Calculated properties

a-HfO2 (6.7 OH/nm²), reaction [C3H7O]* + Hf(NMe2)4 → NMe2* + [C3H7O]Hf(NMe2)3 (Hf(NMe2)4 = tetrakis(dimethylamido)hafnium) at a full inhibitor layer of isopropanol (bound by iPrOH + OH* → C3H7O* + H2O; 5.0 per nm²), 1.19 nm² supercell, gas pressure 10 Pa
functional: transition-state theory on ωB97M-V//r²SCAN+rVV10
remark: not checked against measurements; from a constrained structure, not a true saddle; one patch of a glass that a learned potential made; the separated products may be too high; the top may be a constrained point on the way into the layer; with estimated vibrations
log10 of the net rate per site in s⁻¹ at 150 °C, ignoring competing reactions: -28.7
log10 of the net rate per site in s⁻¹ at 250 °C, ignoring competing reactions: -24.7
log10 of the net rate per site in s⁻¹ at 350 °C, ignoring competing reactions: -22.0